monoclinic S2Sb4SeTe3 (Cm, no. 8) / rSCAN (remark: doubtful: it includes the strain energy of another functional's geometry) / mixing energy relative to Sb4S3Te3 and Sb4Se3Te3 in the Cm structure: 9.299 meV atom⁻¹
TaMo (Cmmm), (010) surface, 14.0 Å film / MACE-MPA-0 (machine-learned potential) / surface energy σ: 2.71 J m-2
monoclinic N2OTi2 (Cc, no. 9), (010) face, 5.1 Å film / LDA / calculated band gap E_g: 1.61 eV
tetragonal CNSc2 (P4/mmm, no. 123), (110) face, 11.5 Å film / PBE / electron work function: 4.13 eV
triclinic AlAs3GaIn (P1, no. 1), neutral aluminum monovacancy (site 2 of 2), 24-atom cell, from the pure elements / LDA (remark: doubtful: it includes the strain energy of another functional's geometry) / defect formation enthalpy ΔH_f: 3.65 eV
La2YAlO6 (R-3) / MACE-MPA-0 (machine-learned potential) / elastic stiffness constant C44: 40.04 GPa / Hill-averaged Poisson ratio: 0.343
trigonal C2SiW (P3m1, no. 156), neutral tungsten monovacancy (site 2 of 3), 48-atom cell, from the pure elements / PBE (remark: doubtful: the cell isn't fully relaxed) / defect formation enthalpy ΔH_f: 2.53 eV
trigonal Ga4SSe2Te (P3m1, no. 156) / PBE+D3(BJ) / ΔH_f: -0.50 eV atom⁻¹